compound, system, method, remark, "spectral width of the emission at T = 0 K (e⁻ capture, initial q = -1) [eV]", full width at half maximum of the emission band at 0 K for hole capture at charge -2 [eV]
4H-silicon carbide, "Mg_Si center, Si(k) site, total magnetization 1 μ_B (q = -1) and 0 μ_B (q = -2)", DD-r²SCAN, such values missed their lab check, 0.44, 0.36